Calculated properties

crystal, symmetry, system, functional, remark, result
amorphous GaZnO_x (Ga/Zn = 2/1), -, "O vacancy (charge +1; the missing O was bonded to 2 Ga and 1 Zn; nearest metals Zn at 1.9 Å, Ga at 1.9 Å, Ga at 2.5 Å, Ga at 3.1 Å and Ga at 3.2 Å)", r2SCAN meta-GGA, not checked against measurements; a learned potential made the glass; this form is never the stable one in HSE06, "standard deviation of the full EPR spectrum due to In, Ga and H hyperfine splittings 71.7 mT; standard deviation of the full EPR spectrum due to In, Ga and H hyperfine splittings excluding the largest-contributing nucleus 3.6 mT; spin PR (fraction of the ~170-atom supercell) 0.039"
cubic Cu, Fm-3m, Ni impurity, RPBE on r2SCAN geometries, the same calculation in r2SCAN missed its lab check on differences between solutes, "Q_vac (equilibrium, from the most stable site) 1.95 eV"
Cl* on Rh(111), -, -, detailed balance with unit sticking on r2SCAN+rVV10//rev-vdW-DF2, the same calculation in rev-vdW-DF2 missed its lab check on binding energies; the slab's lower magnetic state isn't used, log10 of the rate constant for desorption in s⁻¹ at 200 °C -25.6; log10 of the rate constant for desorption in s⁻¹ at 300 °C -18.7; log10 of the rate constant for desorption in s⁻¹ at 400 °C -13.7
Ti segregated to the coincidence interface between Ru(0001) and Si-terminated 3C-SiC(111), -, "most stable solute position, Γ = 1/0.76 atoms/nm², 4:3 interface supercell, twisted by 30°, SiC lattice strained 1.4% and 1.4%", r2SCAN meta-GGA, "an idealized interface, with no sites tried inside the SiC", nearest C neighbour distance from the Ti solute 2.44 angstrom; nearest Ru neighbour distance from the Ti solute 2.66 angstrom; nearest Si neighbour distance from the Ti solute 2.74 angstrom; net atomic charge of the Ti solute (Bader) 1.49 e; on-site moment of the Ti solute by Hirshfeld population analysis 0.00 Bohr magnetons; Voronoi polyhedral volume of the Ti solute atom 14.5 Å³
baddeleyite (ZrO2), -, "Si incorporated on the Zr sublattice (Si_Zr), charge +1, spin 1/2, about C1 symmetry, nucleus: O with 3 Zr at 2.08 to 2.17 Å, 2.71 Å from the atom with the most spin", r2SCAN on HSE06 geometries, in a test radical the isotropic part was over 25% off the all-electron value, "¹⁷O isotropic hyperfine coupling constant -7.22 MHz; oxygen-17 anisotropic hyperfine constant b, defined by A∥ = a + 2b -6.06 MHz"
aqueous cleavage of the Hf-N bond of Hf(NH2)3-NHHf(NH2)3 (a cluster model of a nitrogen-rich nitride of Hf) by HF2⁻, -, "3 added explicit waters, c(etchant) = 1 mol/L, via initial addition of the new group to the metal", r2SCAN-D4/SMD//B3LYP-D4, "this method missed its lab check; in ωB97M-V/SMD it lies below a neighboring minimum, so is no barrier from that side; includes the metal's uptake of water; the metal may hold too few waters; forms with a further bridge, which can be much lower, were left out", Gibbs free energy of the first transition state (Hf-F bond formation) relative to the separated reactants at 25 °C -327.1 kJ/mol
amorphous In2O3, -, "In atom (bonded to 5 O; 3.24 Å from the defect) at interstitial H (charge +1; as a hydroxyl; nearest metals In at 2.6 Å, In at 2.7 Å, In at 2.8 Å, In at 2.9 Å and In at 3.1 Å)", r2SCAN meta-GGA, "such values missed their lab check, which had only other elements; a learned potential made the glass", C_Q (e²qQ/h) of ¹¹⁵In -207 MHz; EFG tensor asymmetry 0.50
non-crystalline In–Ga–Zn oxide with [In]:[Ga]:[Zn] = 4:2:3, -, "O atom (bonded to 1 In, 1 Ga and 2 Zn at 1.89 to 2.25 Å), sample 6, generated by quenching, no defect introduced", LAK on r2SCAN geometries, such values missed their lab check; a learned potential made the glass, C_Q(¹⁷O) 3.60 MHz
anatase-phase TiO2 with 1 Sr substituted for Ti and 1 O atom removed in a cell of 16 formula units, -, "zero-stress geometry in Pm, lowest-energy atomic arrangement found, directions of the perfect anatase cell, taking a ≤ b", DFT-LDA, "the same calculation in r2SCAN+rVV10 missed its lab check; the cell is polar, so this may be a frozen ferroelectric's response", soft-mode frequency (E ∥ a) 256 1/cm; soft-mode frequency (E ∥ b) 133 1/cm; ω_soft (E ∥ c) 322 1/cm; soft-mode fraction of the ionic dielectric constant along a 0.18; proportion of the ionic dielectric response along b arising from the soft phonon 0.21; relative contribution of the soft mode to the lattice dielectric constant along c 0.39
quartz (SiO2), P3_221, "vanadium incorporated on the Si sublattice, charge -1, spin 1, about C2 symmetry, nucleus: Si with 4 O at 1.58 to 1.63 Å, 3.16 Å from the atom with the most spin, mean of 2 alike, the higher in isotropic coupling's size of 2 such", r2SCAN on HSE06 geometries, the isotropic part lacks core polarization, isotropic HFCC of ²⁹Si -7.56 MHz; ²⁹Si anisotropic hyperfine parameter b (with A∥ = a + 2b) -0.78 MHz
"aniline adsorbed on Ru(0001), with a full layer of H in fcc hollows", -, "adsorbed without dissociation, 0.99/nm²", RPA@PBEsol//r2SCAN+rVV10, not checked against measurements, adsorption energy E_ads (negative = exothermic) -0.58 eV
rhombohedral GaInZnO4, R3m, interstitial Cr atom (Cr_i), HSE06 hybrid DFT, this charge state isn't settled, distance between Cr and its nearest neighbor O in the +3 charge state 1.98 angstrom; distance between Cr and its nearest neighbor O in the +2 charge state 2.01 angstrom
(100)-oriented anatase TiO2/GeO2 superlattice, -, "1 and 1 cation planes in turn, stress-free, space group P21/m, the ideal anatase cell's axes", r2SCAN+rVV10, this method missed its lab check, soft-mode frequency (E ∥ a) 288 1/cm; soft-mode frequency (E ∥ b) 310 1/cm; ω_soft (E ∥ c) 460 1/cm; soft-mode fraction of the ionic dielectric constant along a 0.41; proportion of the ionic dielectric response along b arising from the soft phonon 0.52; relative contribution of the soft mode to the lattice dielectric constant along c 0.98
cubic BN, F-43m, "Zr substituting for B at the (111) coherent twin boundary, rotational twin, defect charge q = +1", HSE06 on r2SCAN geometries, not checked against measurements, "dopant segregation energy at the site closest to the fault plane, taken from the side of the polar fault with the lower dopant energy, negative values meaning segregation is favored -0.116 eV; dopant segregation energy at the most favorable site near the fault, taken from the side of the polar fault with the lower dopant energy, negative values meaning segregation is favored -0.599 eV"
reaction Si3H8* + Cl* → SiH3SiH2SiH2* + HCl* on Sc/Si-terminated ScSi(010) (axes c < a < b), -, -, r2SCAN+rVV10//rev-vdW-DF2, "the same calculation in rev-vdW-DF2 missed its lab check; the program warned about an electronic state; freeing the products takes more than this barrier; only an estimate, as no saddle converged; a reactant or product has no intact minimum", activation energy relative to the separately adsorbed reactants 2.28 eV
oxygen vacancy in amorphous In–Zn–O (In:Zn = 2:1), -, "electron chemical potential at the CBM, ½O2 as the reservoir", r2SCAN meta-GGA, a learned potential made the glass; not checked against measurements, "standard deviation over samples of the formation energy at the most stable site, charge +2 0.20 eV; standard deviation over samples of the formation energy at the most stable site, charge 0 0.21 eV"
Al-terminated Al3Ti(110) slab with Ge substituted at one Al site 4.0 Å below the surface, -, -, r2SCAN+rVV10 on rescaled rev-vdW-DF2 geometries, the same calculation in rev-vdW-DF2 missed its lab check on pure metals, "substitution energy E_sub (Ge on the Al site, elemental solid reference states) -0.20 eV"
hydrogenated amorphous silicon carbide (SiC:H) with 42% H (modelled as Si40C44H60), -, "reaction Si-Si + H2 → Si-H + H-Si of one molecule with one Si-Si bond, at one 2.49 Å bond picked for a low product, with the attacked Si bonded to 3 C and 1 Si, and the leaving Si to 1 H, 2 C and 1 Si at angles of 96°, 107° and 119° to the bond", transition-state theory on r2SCAN+rVV10, not checked against measurements; the glass is a bond-switching model; other bonds change too; no tunnelling or back reaction, "log₁₀(k0/s⁻¹) at 25 °C, with the zero-point term absorbed into the prefactor k0 13.5; intrinsic rate constant at 400 °C with the molecule in place at the bond (log10 of the value in s⁻¹) 7.1; decadic logarithm of the rate in s⁻¹, normalised per bond, with the dissolved molecules in equilibrium with 1 bar of gas at 400 °C -8.6; log₁₀(k0/s⁻¹) at 400 °C, with the zero-point term absorbed into the prefactor k0 13.0; intrinsic rate constant at 900 °C with the molecule in place at the bond (log10 of the value in s⁻¹) 9.4; decadic logarithm of the rate in s⁻¹, normalised per bond, with the dissolved molecules in equilibrium with 1 bar of gas at 900 °C -2.2"
"Al-substituted polar orthorhombic ZrO2 with Al on 6.25% of cation sites, having compensating vacancies on 1.56% and uncompensated vacancies on 3.12% of its O sites", -, "σ = 0, single SQS configuration, Zr30Al2O61", r2SCAN+rVV10, -, "Q_Bader(Al), mean 2.59 e; Q_Bader(Zr), mean 2.61 e; Q_Bader(O), mean -1.37 e"
non-crystalline In–Ga–Zn oxide with [In]:[Ga]:[Zn] = 2:1:3, -, "11 non-hydroxyl O atoms (those within 4 Å of the defect) at interstitial H (charge -1; as a hydroxyl; nearest metals Zn at 2.4 Å, Zn at 2.6 Å, In at 2.7 Å, In at 2.7 Å and Zn at 2.8 Å)", r2SCAN meta-GGA, "not checked against measurements; a learned potential made the glass; it may ionize in a larger cell; metals trap two of the electrons, and in HSE06 such forms are almost never as stable as charge +1; includes a lasting rearrangement of the glass; without the cell's charged background, about 0.2 eV higher per unit of positive charge", "average O 1s XPS binding-energy shift (initial-state approximation, referenced to the same atoms without the defect) -0.21 eV"
CCO/Ir(111), -, -, rev-vdW-DF2, this method missed its lab check, formation energy w.r.t. CH4(g) + H2O(g) + H2(g) 2.71 eV
Mg + Pt system (two neutral atoms in free space), -, "lowest state identified, spin-unrestricted SCF", scalar-relativistic r2SCAN, -, expectation value of the S² operator with the atoms 1.2 Å apart 0.81; expectation value of the S² operator with the atoms 1.3 Å apart 0.56; expectation value of the S² operator with the atoms 1.4 Å apart 0.25; expectation value of the S² operator with the atoms 1.5 Å apart 0.00; expectation value of the S² operator with the atoms 1.6 Å apart 0.00; expectation value of the S² operator with the atoms 1.8 Å apart 0.00
"Ti-doped ZnO (P63mc, 2.78% of Zn sites substituted, 1.2×10²¹ cm⁻³)", -, "periodic dopants in the neutral charge state, lattice vectors of the r2SCAN-relaxed undoped host, spin-orbit effects omitted", HSE06 on r2SCAN geometries, not checked against measurements, "doping-induced valence band edge shift (aligned at the host cores) -0.023 eV; fraction of spectral weight preserved at the valence band edge 82 %; Ti contribution to the valence band maximum 0.1 %; VBM spin splitting (minority − majority) 0.014 eV; conduction-band shift ΔEc relative to the undoped crystal, aligned at the host cores -0.229 eV; spectral weight retained by the conduction band edge 98 %"
"scission of a ring bond in cyclo[CCHCHCCHCH]*, yielding CHCHCCHCHC*, on W(110)", -, -, harmonic transition-state theory on rev-vdW-DF2, this method missed its lab check on barriers, log10 kf(200 °C) in s⁻¹ 6.0; log10 kf(300 °C) in s⁻¹ 7.3; log10 kf(400 °C) in s⁻¹ 8.1; log10(k_rev/s⁻¹) at 300 °C -5.9